DFT results

r2SCAN+rVV10 gives HBr-adsorbed a-InGaZnO4 (3.4 HBr/nm², initially bare surface) (1.16 nm² surface cell) (remark: a rebuilt layer, which a real surface needn't reach; from a provisional projection; one patch of a glass that a learned potential made) an average ICOHP of the Br-Ga bonds for added Br coordinated to 1 Ga of -6.78 eV and an ICOBI_avg (Br–Ga) for added Br with 1 Br–Ga bonds of 0.94.
binary-encounter-Bethe (BEB) theory on Hartree-Fock orbitals with an ωB97M-V threshold gives gaseous 4-ClC6H4NH2 (name: 4-chloroaniline) a maximum total ionisation cross section by electron impact of 17.5 Å².
rev-vdW-DF2 gives bilayer α-In2Se3 with oppositely polarized layers (tetrahedral sides outward) in AbBcA BaCcB registry (with +1% biaxial strain applied, stacking notation starts at the bottom, capitals mark anions) (remark: not checked against measurements) a potential step (top vacuum minus bottom vacuum) of 33.4 mV, a rigid-layer shear mode frequency of 13.3 cm⁻¹, an interlayer breathing frequency ω_LB in the rigid-layer model of 22.3 cm⁻¹ and a change in average atomic-site electrostatic potential from the bottom layer to the top layer of 34.0 mV.
r2SCAN+rVV10 predicts that SiMe3(NHSiMe3) adsorbed on bare TiN(100) (adsorbed as the whole molecule, 0.86 per square nanometre) has a minimum H-Ti distance between adsorbate H and surface Ti of 2.36 Å and a largest change in Si-N bond length on adsorption of 0.021 Å.
PBE0-D3(BJ)//ωB97X-D3(BJ) gives the gas-phase electron-impact dissociative ionization GeH2I + e⁻ → GeH2⁺ (weakly bound complex) + I + 2e⁻ (remark: not checked against measurements) a thermochemical onset at 0 K of 10.81 eV.
DFT-PBEsol predicts that t-phase Hf0.5Zr0.5O2 (space group P42/nmc) (lattice-matched to the polar phase's (011) plane under -1% biaxial strain, own minimum-energy orientation, cation disorder from a single Hf16Zr16O64 SQS) (remark: the same calculation in r2SCAN+rVV10 missed its lab check; functionals disagree widely) has a direction-averaged clamped-strain static permittivity of 81.6, a static relative permittivity perpendicular to the film plane, strain held fixed, 4-fold axis lying in the plane of 169.2, a smallest principal static relative permittivity, strain-clamped of 18.8, a middle eigenvalue of the static dielectric tensor at fixed strain of 56.8 and a highest principal static relative permittivity at constant strain of 169.2.
DFT-r2SCAN predicts that an O atom (bonded to 2 In and 1 Ga; 3.25 Å from the defect) at an O vacancy (charge +2; the missing O was bonded to 4 In; nearest metals In at 2.2 Å, In at 2.2 Å, In at 2.7 Å, In at 3.4 Å and In at 3.7 Å) in In-Ga-Zn oxide (amorphous, 4:1:1 metal atomic ratio) (remark: such values missed their lab check; a learned potential made the glass; includes a lasting rearrangement of the glass) has a ¹⁷O quadrupolar coupling constant C_Q of 4.67 MHz and a η_Q of 0.20.
DFT-r2SCAN predicts that the (C_O–C_O) defect complex in corundum (aluminum(III) oxide) (charge +2, C1 symmetry, local vibrational mode: the only one, mainly a stretch of C-C) (remark: its lab check passed, but had no case like this) has a harmonic wavenumber ν̃ of 1858 cm⁻¹ and an ω_harm (both defect ¹²C → ¹³C) of 1785 cm⁻¹.
PBEsol on r2SCAN+rVV10 geometries gives polar orthorhombic Pca2₁ Hf0.5Zr0.5O2 with Gd on an Hf site paired with a vacant O site at the 180° domain wall on (010) (sign change of the tetragonal order parameter at a locally Pbca wall, polar sheets in register, layer-by-layer cation order along c, charge +1 defect at (x, y, z) = (0, 0, 0) and (0.25, -0.25, -0.25) of the nonpolar parent cell, 3-fold O site, one such defect every 53 Å² of wall, O crosses the metal plane during wall migration) (remark: not checked against measurements; the defect partly reverses its neighbours; the defect changes its form as the wall passes; a layer can be half reversed, so the wall's places are only nominal; the defect's form is only metastable; a well on the path isn't counted; uncorrected for its images' field, which can attract the wall) an activation energy for the domain wall to step through the defect (easier direction) of 0.963 eV, an activation energy for the domain wall to step through the defect (harder direction) of 1.180 eV, an E_a for domain-wall motion past the defect (overall, easy direction) of 1.221 eV and a largest overall uphill energy for the domain wall to get past the defect, harder of the two directions of 1.435 eV.
r2SCAN+rVV10 gives Mo(NMe2)4 adsorbed on amorphous Si3N4 with 4.3 NH2 and 4.3 NH per nm² (adsorbed as the whole molecule, 0.86 per square nanometre) (remark: partly dissociated, with a bond stretched by over 18%; one small patch, and a learned potential made the glass; the surface is metastable, as it has a lower form; a bond of the surface opens) a minimum Mo-N distance between adsorbate Mo and surface N of 2.33 Å, a minimum N-Si distance between adsorbate N and surface Si of 1.82 Å, a largest change in Mo-N bond length on adsorption of 0.361 Å, a largest change in C-N bond length on adsorption of 0.025 Å and a largest change in C-H bond length on adsorption of -0.013 Å.
HSE06-D3(BJ)//r2SCAN+rVV10 predicts that the reaction Al(CH3)3(g) → Al(CH3)2* + CH3* (dissociative adsorption; Al(CH3)2 goes to the As atom and CH3 to the Ga atom) at the two atoms of one dimer (bare Ga and bare As) on clean c(4×4)α-reconstructed GaAs(001) surface (central member of a block of dimers, supercell area 1.28 nm²) (remark: not checked against measurements) has an E_ads before reaction (negative = bound) of -1.11 eV and an E(product) − E(separated reactants) of -1.48 eV.
RPBE on r2SCAN+rVV10 geometries predicts that the Rh(111)/wz-GaN(0001)/Rh(111) heterostructure under short-circuit conditions (8 cation layers, fcc rhodium pseudomorphic to the film, single ferroelectric domain, abrupt junctions) (remark: the same calculation in r2SCAN+rVV10 missed its lab check; includes any change in the interface's bonding) has an n-type SBH difference between polarization states (away from minus toward the electrode) of -0.17 eV.
LAK on r2SCAN geometries predicts that an O atom (bonded to 2 Ga and 1 Zn at 1.83 to 1.96 Å) in amorphous Ga-Zn oxide (Ga:Zn = 1:1) (defect-free, quenched sample 1) (remark: such values missed their lab check; a learned potential made the glass) has a ¹⁷O quadrupolar coupling constant C_Q of 4.86 MHz.
transition-state theory with Eckart tunneling on PBE0-D3(BJ)//ωB97X-D3(BJ) gives the protonolysis channel of the gas-phase TaF5 + (CH3)3CNH2 reaction leading to Ta((CH3)3CNH)F4 + HF (remark: the same calculation in ωB97M-V missed its lab check on rates; the pair may be trapped as a complex) a log10 k at 100 °C (high-pressure limit, k in cm³ molecule⁻¹ s⁻¹) of -20.4, a log10 k at 200 °C (high-pressure limit, k in cm³ molecule⁻¹ s⁻¹) of -19.1, a log10 k at 300 °C (high-pressure limit, k in cm³ molecule⁻¹ s⁻¹) of -18.2 and a log10 k at 400 °C (high-pressure limit, k in cm³ molecule⁻¹ s⁻¹) of -17.5.
rev-vdW-DF2 predicts that adsorbed C2H2 on the Si-terminated (011) facet of PtSi (axes chosen so that b < a < c) (remark: this method missed its lab check) has an adsorption energy (negative values indicate binding) of -2.28 eV and a formation energy (reference species: CH4(g), H2(g)) of 2.22 eV.
r2SCAN+rVV10 gives the (100) surface of polar orthorhombic (Pca21) HfO2 (polar axis c, with water at a chemical potential of -1.5 eV from a free molecule's energy at 0 K, lowest termination found) (remark: this method missed its lab check) a surface energy of 1.55 J/m².
rev-vdW-DF2 gives SiIOH on Si-terminated Mo5Si3(110) a net charge of the adsorbed species by Bader analysis of -0.19 e, an adsorbate-induced work function change, one adsorbate per 1.01 nm² of -0.01 eV and a highest unscaled harmonic adsorbate frequency ω_max of 3705 cm⁻¹.
DFT-r2SCAN gives a Zn atom (bonded to 4 O; 2.53 Å from the defect) at interstitial H (charge -1; as H on metal; nearest metals Ga at 1.8 Å, In at 2.0 Å, Zn at 2.5 Å, In at 3.1 Å and Ga at 3.2 Å) in In-Ga-Zn oxide (amorphous, 2:1:1 metal atomic ratio) (remark: such values missed their lab check; a learned potential made the glass; usually not the lowest form at this charge) a ⁶⁷Zn quadrupolar coupling constant C_Q of 34.0 MHz and a η_Q of 0.47.
optB88-vdW//rev-vdW-DF2 gives 3R-zirconium(II) chloride (space group R3m) (remark: on a k-mesh that can miss the band edges) a calculated E_gap of 0.9 eV.
DFT-r2SCAN gives GaAs (F-43m) with Te on 6.25% of the As sites (1.4×10²¹ cm⁻³) (periodic array of neutral dopants, at the undoped r2SCAN lattice, no spin-orbit coupling) (remark: not checked against measurements) a number of conduction electrons per impurity atom of 1.
optB88-vdW//r2SCAN+rVV10 predicts that the reaction Ta(NMe2)5 → C10H29N5Ta* + H* (by C-H scission; Ta(NMe2)5 = pentakis(dimethylamido)tantalum) at a full inhibitor layer of acetylacetone (enol) (bound by Hacac → C5H7O2* + ½ H2; 2.5 per nm²), less one molecule per cell, on clean Ru(0001) (1.57 nm² supercell) (remark: not checked against measurements; a product has no bond to the surface, and might desorb) has an energy of the adsorbed products relative to the separated reactants of -0.81 eV.
PBE0-D3(BJ)//ωB97X-D3(BJ) gives the reaction Si2H5(NiPr2)(g) + e⁻ → NiPr2(g) + Si2H5⁺(g) + 2e⁻ (parent molecule: (diisopropylamino)disilane) (remark: not checked against measurements) a thermochemical onset at 0 K of 11.17 eV.
transition-state theory on rev-vdW-DF2//r2SCAN+rVV10 (no better than guessing on published processes) predicts that the initial uptake of trimethylgallium with no inhibitor on Mo(110) (clean) vs. a-HfO2 (6.7 OH nm⁻²) (p_precursor = 10 Pa) (remark: this method missed its lab check on sticking probabilities; first steps on ideal surfaces, not a film's selectivity; one patch of a glass that a learned potential made; this approach missed its lab check on selectivity; uptake on Mo(110) may be too high) has an orders of magnitude by which uptake on Mo(110) is faster than on HfO2 at 150 °C of 0.9, an orders of magnitude by which uptake on Mo(110) is faster than on HfO2 at 250 °C of 1.8 and an orders of magnitude by which uptake on Mo(110) is faster than on HfO2 at 350 °C of 2.4.
DD-r2SCAN gives a vanadium substitutional on silicon in alpha-quartz silicon(IV) oxide (total magnetic moment 0 μB for q = +1 and 1 μB for q = 0) (remark: such values missed their lab check) an E_rel (q = +1, from the q = 0 geometry) of 1.36 eV, a S (q = +1, from the q = 0 geometry) of 23, an effective harmonic phonon energy of the q = +1 potential energy curve in the +1/0 configuration coordinate diagram of 49 meV, an E_rel (q = 0, from the q = +1 geometry) of 1.40 eV, a S (q = 0, from the q = +1 geometry) of 24 and an effective harmonic phonon energy of the q = 0 potential energy curve in the +1/0 configuration coordinate diagram of 50 meV.
ωB97M-V//ωB97X-D3(BJ) predicts that the ionizing collision of an electron with a free SnH2F molecule producing SnHF + H⁺ + 2e (remark: not checked against measurements) has a thermochemical onset at 0 K of 14.98 eV.
transition-state theory on rev-vdW-DF2//r2SCAN+rVV10 predicts that the reaction [C5H14NSi]* + Hf(NMe2)4 → NMe2* + [C5H14NSi]Hf(NMe2)3* (Hf(NMe2)4 = tetrakis(dimethylamido)hafnium) at a full inhibitor layer of (dimethylamino)trimethylsilane (bound by SiMe3(NMe2) → SiC5H14N* + ½ H2; 2.0 per nm²) on bare W(110) (1.48 nm² cell, gas at 10 Pa) (remark: not checked against measurements; with estimated vibrations) has a log10 of the surface reaction rate constant relative to the adsorbed state, k in s⁻¹, T = 250 °C of -14.4.
LC-ωPBE-D3(BJ)/SMD//B3LYP-D4 gives Si–O bond cleavage in Si(OH)2F-OSiH3 (SiO2 cluster model) by two HF molecules in aqueous solution (microsolvated by 3 additional H2O, c(preassociated etchant) = 1 mol/L, associative path) (remark: this method missed its lab check) a Gibbs free energy of the reactant complex relative to the separated reactants at 25 °C of 19.3 kJ mol⁻¹, a free energy of TS1 with respect to the isolated reactants at 25 °C (Si–F formation with 4 H transfers) of 47.5 kJ mol⁻¹, a ΔG(INT1, adduct) at 25 °C relative to separated reactants of 21.9 kJ mol⁻¹, a TS2 free energy vs. free reactants (2 H transfers, 25 °C) of 22.2 kJ mol⁻¹, a relative free energy at 25 °C of the adduct formed as the second intermediate, with the sum of the isolated reactants set to zero of 24.8 kJ mol⁻¹ and a G_rel of the 3rd TS (Si–O bond scission with H transfer, T = 25 °C, zero at isolated reactants) of 52.2 kJ mol⁻¹.
ωB97M-V//r2SCAN+rVV10 with a CCSD(T) cluster correction gives the reaction SiCl2(g) + H* → SiHCl2* (insertion in a surface bond) at a surface Ge atom on Ge(110):H (1.36 nm² surface cell) (remark: not checked against measurements) an E_ads before reaction (negative = bound) of -0.42 eV and an E(product) − E(separated reactants) of -2.00 eV.
r2SCAN+rVV10 predicts that tetragonal (P42/nmc) ZrO2 with Mg on 6.25% of the cation sites and compensating vacancies on 3.12% of the O sites (clamped to the polar phase's (111) plane at 0% biaxial strain, in its own lowest orientation, one quasi-random Zr30Mg2O62 cell) has an effective coordination number of magnesium of 4.9, a d_mean(Mg), bond length of 2.064 Å, an effective coordination number of zirconium of 6.6, a d_mean(Zr), bond length of 2.150 Å, an effective coordination number of oxygen of 3.4 and a d_mean(O), bond length of 2.147 Å.
DD-PBE0 on HSE06 geometries predicts that the (V_C–V_C) defect complex in diamond (carbon) (charge +1, spin 1/2, about Cs symmetry, nucleus: C with 4 C at 1.54 to 1.56 Å, 4.4 Å from the atom with the most spin) (remark: may be spin-contaminated) has a ¹³C isotropic hyperfine parameter a_iso of -12.6 MHz, a b(¹³C) (where A∥ = a + 2b) of -2.19 MHz and a site spin magnetisation (Voronoi-cell integration) of -0.018 electrons.
PW6B95-D3(BJ)//ωB97X-D3(BJ) gives the protonolysis reaction PtCl2(CO)2(g) + HCOOH(g) → Pt(HCOO)Cl(CO)2(g) + HCl(g) (remark: the same calculation in ωB97M-V missed its lab check on transition metals' reaction enthalpies) a reaction enthalpy ΔH_r (298 K) of 32.8 kJ mol⁻¹.
r2SCAN-D4//ωB97X-D3(BJ) predicts that the gas-phase dissociative electron attachment e⁻ + SiMe3(OAc) → SiMe2(OAc)⁻ (rearranged) + CH3 (remark: not checked against measurements) has a thermochemical onset at 0 K of 2.52 eV.